Simulation summary

formula	symmetry	method	remark	top optical phonon [cm-1]
BiZn2Ba2SbF2	P4mm	r²SCAN	without LO-TO splitting	236
Al2B4As3Sb3	P3m1	PET-MAD-S 1.6 (machine-learned potential)	without LO-TO splitting	647